Calculated properties

compound; symmetry; system; theory; magnetic moment per atom [Bohr magnetons per atom]
LaSmN₂; #123; -; HSE06 hybrid DFT; 1.25
Zr2CrZn; P4/mmm; (110) surface, 11.5 Å film; DFT-LDA; 0.33